Calculations on a neutral missing oxygen atom (3-fold site) in K3CaHP2O8 [C2/m] (30 atoms per supercell, pure elements as reference) with HSE yield a formation energy E_f of 4.97 eV.